[revPBE] cubic iron(II,III) oxide: magnetic moment per atom = 0.57 μB per atom [lab value: saturation moment per atom = 0.57 μB (magnetite, approximate value)]